First-principles data

crystal  space group  system  theory  remark  defect formation energy [eV]
N$_{4}$Nb$_{3}$Ta  Pmm2, No. 25  neutral antisite Nb on the Ta sublattice, 32-atom simulation cell, with respect to the elemental phases  DFT-PBEsol  -  -0.17
FeB-type TiSi  Pnma  neutral C interstitial, 32-atom cell, Ti-rich  PET-OMAD-S (machine-learned potential)  -  1.31
strontium gallium tantalate (Sr$_{2}$GaTaO$_{6}$)  I4/m, No. 87  neutral missing O atom (6-fold site), 30-atom simulation cell, with respect to the elemental phases  DFT-PBEsol  -  5.78
Hf$_{3}$O$_{8}$Ti  I-42m, No. 121  neutral missing O atom (4-fold site), 24-atom simulation cell, with respect to the elemental phases  optB88-vdW  -  6.25
Pt$_{2}$Si$_{2}$Th  Immm, No. 71  neutral N interstitial defect, in-plane strain: -1.2% biaxial, plane: (100), cell size: 25 atoms, μ$_{i}$ = μ$_{i}$(pure element)  PET-MAD-S 1.6 (machine-learned potential)  -  0.75
Co$_{2}$NiSi$_{6}$  P-3m1, No. 164  neutral antisite Si on the Co sublattice, 36-atom simulation cell, with respect to the elemental phases  DFT-PBEsol  -  3.13
GeN$_{8}$Si$_{5}$  Pm, No. 6  neutral F interstitial defect, 28-atom simulation cell, with respect to the elemental phases  DFT-r2SCAN  doubtful  -0.23
AsSSe$_{2}$Tl$_{3}$  Cm, No. 8  neutral missing As atom, 28-atom simulation cell, with respect to the elemental phases  DFT-PBE  -  1.75
Al$_{5}$Ga$_{2}$  R-3m, No. 166  neutral N interstitial defect, Ga-rich environment, 28 atoms per supercell  DFT-PBE  -  -0.98
Ca3SnSe4  Pmmm  neutral Sn-on-Se antisite (site 3 of 3), 32-atom cell, from the pure elements  DFT-r2SCAN  -  4.17
Au  Fm-3m  neutral Au interstitial, 27-atom cell, from the pure elements  DFT-PBE  doubtful: it includes the strain energy of another functional's geometry  8.73
ScGaAlInO6  R3  neutral Al-on-Sc antisite, 40-atom cell, from the pure elements  DFT (LDA)  -  1.57